## non-crystalline In–Ga–Zn oxide with [In]:[Ga]:[Zn] = 4:2:3, In atom (bonded to 5 O; to 4 O without the defect; 2.74 Å from the defect) at interstitial H (charge -1; as a hydroxyl; nearest metals Zn at 2.3 Å, Ga at 2.3 Å, Zn at 2.6 Å, Zn at 2.7 Å and In at 2.7 Å)
r2SCAN meta-GGA results
remark: not checked against measurements; a learned potential made the glass; metals trap two of the electrons, and in HSE06 such forms are almost never as stable as charge +1; without the cell's charged background, about 0.2 eV higher per unit of positive charge; with the core hole its sign may differ
initial-state contribution to the In 1s binding energy shift from the average over In atoms in the defect-free film: -0.15 eV
In 1s binding energy shift in the initial-state approximation, relative to the same atom without the defect: -0.22 eV

## H2O2* on Cu(111)
rev-vdW-DF2 results
shortest adsorbate-to-substrate O–Cu bond distance: 2.23 Å
length of the longest O-H bond within the adsorbed species: 0.99 Å
internal O-O bond length of the adsorbate: 1.48 Å

## bulk solid phase of Ga2O3 (C2/m), etch reaction 1/2 Ga2O3(s) + 3 HCl(g) + pyridine(g) → GaCl3(py)(g) + 1.5 H2O(g) (py = pyridine)
ωB97M-V//r2SCAN+rVV10 results
remark: only r2SCAN+rVV10 has a lab check's verdict
net reaction energy per atom removed: -1.50 eV

## bare (110)-oriented tungsten surface, ordered monolayer of the carboxylic acid C12H24O3 (R-COOH → RCOO* + ½ H2, R = 11-hydroxyundecyl), 3.54 molecules per square nanometre, with 1 in the computational cell
rev-vdW-DF2 results
remark: not checked against measurements
work function of the unfunctionalized surface: 5.07 eV

## non-crystalline In–Ga–Zn oxide with [In]:[Ga]:[Zn] = 2:3:1, O atom (bonded to 1 In and 2 Ga at 1.84 to 2.14 Å), quenched structure 1, no defects
HSE06 on r2SCAN geometries results
remark: such values missed their lab check; a learned potential made the glass
electric quadrupole coupling constant C_Q of the O-17 nucleus: 6.20 MHz

## amorphous InGaZnO4 quenched at 3 K/ps, O atom (bonded to 1 Ga and 2 Zn; 3.74 Å from the defect) at interstitial H (charge +1; as a hydroxyl; nearest metals Ga at 2.5 Å, Zn at 2.7 Å, Zn at 2.7 Å, In at 2.8 Å and Zn at 2.8 Å)
r2SCAN meta-GGA results
remark: not checked against measurements; a learned potential made the glass; without the cell's charged background, about 0.2 eV higher per unit of positive charge; with the core hole its sign may differ
initial-state contribution to the O 1s binding energy shift from the average over O atoms in the defect-free film: 0.30 eV
O 1s binding energy shift in the initial-state approximation, relative to the same atom without the defect: 0.16 eV

## gaseous GeCl4(NHMe2)⁺, doublet, in loosely held pieces, cation of: tetrachloro(dimethylamine)germanium
ωB97X-D3(BJ) results
shortest Ge–Cl distance: 2.086 Å
Ge–N distance: 4.123 Å

## bare Ru(0001), surface Ru atom (bonded to H and 9 Ru; level with the adsorbate-free surface's top heavy atom; one of 2 alike) beside the adsorbed product of the step RuCp2 → C10H9Ru* + H* (RuCp2 dissociates at a C-H bond of a ring), coverage 0.99 per nm²
PBEsol ΔSCF on r2SCAN+rVV10 geometries results
remark: its lab check passed, but had no case like this; the product may have lower forms
ruthenium 3d5/2 electron binding energy below the Fermi level after calibration against a single experimental peak: 279.70 eV
EB(Ru 3d5/2) − EB(substrate Ru 3d5/2): -0.29 eV

## bismuth-doped Si3Ge (P-4m2) containing 2.5×10²⁰ cm⁻³ of substitutional Bi_Si (0.694% of that sublattice), ordered alloy, periodic array of neutral dopants, site beside 2 Si and 2 Ge, at the undoped r2SCAN lattice, site symmetry mm2, no spin-orbit coupling
TASK on r2SCAN geometries results
remark: the same calculation in HSE06 missed its lab check; another form is close in energy, and other methods may prefer it
c-axis electron conductivity mass of the pristine host under equivalent rigid-band n-type doping: 0.321 m0
in-plane (⊥ c) electron optical mass for the rigid-band host at equal carrier concentration: 0.557 m0

## amorphous Si3N4 with surface densities of 4.3 NH2 and 4.3 NH per nm², reaction N-H* + Ru(EtCp)2 → N-Ru(EtCp)* + EtCpH (Ru(EtCp)2 = bis(ethylcyclopentadienyl)ruthenium) at a full inhibitor layer of acetic acid (bound by AcOH + NH2* → C2H3O2* + NH3; 4.3 per nm²), less one molecule per cell,, A = 1.16 nm² per cell
HSE06-D3(BJ)//r2SCAN+rVV10 results
remark: not checked against measurements; its edge-sharing tetrahedra may be unusually reactive; one patch of a glass that a learned potential made; the separated products may be too high; the slab has a lower form
overall reaction energy, separated reactants to separated products: 2.73 eV

## amorphous AlOF, ligand transfer F* + Hacac → acac* + HF, which hands acac to a top Al atom (originally bonded to 4 F and 2 O), surface area of 1.39 nm² per cell
RPBE//r2SCAN+rVV10 results
remark: not checked against measurements; one site of one small amorphous model; the starting site has a lower form
E_ads before reaction (negative = bound): -0.03 eV
net reaction energy including product desorption, relative to the separated reactants, for the lowest-energy surface form found: 0.26 eV

## breakdown of Ti(NH2)I4 already adsorbed on N/Ti-terminated TiN(100) into TiI4* and NH2*
rev-vdW-DF2 results
Ti-N separation at the saddle point for the dissociating bond: 2.94 Å
imaginary frequency of the transition state (magnitude, rigid slab): 130 cm-1
Bader charge on the adsorbate in the transition state (net): -1.12 e
change in forward activation energy on including zero-point energy: -0.01 eV

## otherwise clean Si(001)-2×1, band of the scissor of SiH2 bonded to Ge and Si (one mode per cell) at the reacting site before the step SiH2* → SiH* + H* (bridging neighbouring atoms of two dimers in one row (Si and Ge)), 2.4 nm² cell
rev-vdW-DF2 results
remark: not checked against measurements
IIR per cell (E ⊥ surface): 44 km/mol

## SiC (silicon carbide) (P6_3mc), S substituting for C at the (0001) single Shockley-type stacking fault, (3,1) in Zhdanov notation,, 4H, Zhdanov sequence towards the Si face, q = 0
r2SCAN (VASP) results
remark: not checked against measurements; a lower structure may be missing
ΔE_seg = E(site nearest fault plane) − E(bulk hexagonal site): -0.071 eV
minimum segregation energy near the stacking fault (bulk h-site reference, negative for binding): -0.410 eV

## nitrogen at the Σ5 (001) twist grain boundary in face-centered cubic iridium, most stable interstitial segregation site, A = 0.74 nm² per solute atom
r2SCAN meta-GGA results
remark: this method missed its lab check
segregation energy from interstitial solution in bulk iridium (negative when the solute is bound): -0.86 eV

## non-crystalline Ga-Zn oxide of metal composition Ga:Zn = 1:1, Ga atom (neighbours O at 1.81, 1.84 and 1.85 Å; nearest metal Ga at 3.03 Å; 1.92 Å from the defect) at an O vacancy (charge +1; the missing O was bonded to 2 Ga and 1 Zn; nearest metals Ga at 1.9 Å, Ga at 1.9 Å, Ga at 3.5 Å, Ga at 3.6 Å and Zn at 3.6 Å)
HSE06 on r2SCAN geometries results
remark: not checked against measurements; a learned potential made the glass; the structure isn't a minimum in HSE06; this method's Ga and In couplings were 30 to 70% too small in two measured radicals; the isotropic part lacks core polarization; this form is never the stable one in HSE06
isotropic component of the ⁶⁹Ga hyperfine coupling tensor: 556 MHz
principal ⁶⁹Ga hyperfine coupling constant of smallest magnitude: 515 MHz
principal value of A(⁶⁹Ga) with the second-largest magnitude: 520 MHz
principal value of A(⁶⁹Ga) with the largest magnitude: 633 MHz

## non-crystalline In–Ga–Zn oxide with [In]:[Ga]:[Zn] = 3:2:1, Ga atom (bonded to 5 O; 3.82 Å from the defect) at an O vacancy (charge +2; the missing O was bonded to 4 In; nearest metals In at 2.4 Å, In at 2.6 Å, In at 2.6 Å, In at 2.7 Å and Ga at 3.8 Å)
r2SCAN meta-GGA results
remark: not checked against measurements; a learned potential made the glass; without the cell's charged background, about 0.2 eV higher per unit of positive charge; with the core hole its sign may differ
initial-state contribution to the Ga 1s binding energy shift from the average over Ga atoms in the defect-free film: -0.13 eV
Ga 1s binding energy shift in the initial-state approximation, relative to the same atom without the defect: 0.06 eV

## monoclinic hafnium dioxide, P at the O position (PO), on O bonded to 4 Hf at 2.20 Å on average, magnetization 1 μB per cell at charge +4 and 0 μB per cell at charge +3
DD-r2SCAN results
remark: it has rearranged away from the named sites; one charge is never the lowest (negative U)
generalized coordinate change ΔQ, charge states +4/+3: 2.54 amu^½ Å
maximum displacement of any atom between the q = +4 and q = +3 geometries: 0.12 Å

## non-crystalline In–Ga–Zn oxide with [In]:[Ga]:[Zn] = 2:1:2, nearest metal to an H on metal at interstitial H (charge -1)
LAK ΔSCF on r2SCAN geometries results
remark: not checked against measurements; a learned potential made the glass; some sites include a lasting rearrangement of the glass; most sites probably have a lower form
1σ spread of the Zn 2p core-level binding-energy shift over 9 sites where that atom is Zn: 0.41 eV

## SiH2F2* → SiHF2* + H* on Rh(211)
RPBE//rev-vdW-DF2 results
remark: it probably has a faster way to split; no saddle, as the path falls straight to the products; a reactant or product has no intact minimum; further bonds break past the saddle
highest energy on the proposed pathway, relative to the vapour-phase reactant: -1.87 eV

## zinc blende ZnS (F-43m), vacancy-vacancy pair (VZn–VZn), lowest-energy configuration for each charge state
HSE06 hybrid DFT results
remark: the pair may not be bound; an unsure charge correction; not checked against measurements
ΔV_rel (q = -3, EF = EV): -11.2 Å^3
relaxation volume in charge state -3 with the Fermi level at the conduction band minimum: -41.6 Å^3

## gaseous SiH3CH2SiH2Me, name: 1,3-disilabutane
ωB97M-V//ωB97X-D3(BJ) results
IP_vert: 10.69 eV
adiabatic ionization energy: 9.62 eV

## Al_Zn with added H near the a-Al2O3/a-InGaZn4O7 interface, d_int = 2.3 Å (in a-InGaZn4O7, from interface #1)
HSE06 hybrid DFT results
remark: one site in one model; not checked against measurements
binding energy of H relative to interstitial H at 6.9 Å into the amorphous InGaZn4O7, positive for bound, EF at the a-InGaZn4O7 VBM: -0.40 eV
Eb(H) referenced to H interstitial 6.9 Å inside a-InGaZn4O7, bound > 0, EF = midgap of a-InGaZn4O7: -0.40 eV
Eb(H) referenced to H interstitial 6.9 Å inside a-InGaZn4O7, bound > 0, EF = EC of a-InGaZn4O7: -0.40 eV

## the gas-phase dissociative ionization e⁻ + TiCl(NH2)2 → Ti(NH2)2 + Cl⁺ + 2 e⁻
CCSD(T)//ωB97X-D3(BJ) results
remark: not checked against measurements
thermodynamic energy threshold E_thr at 0 K: 18.05 eV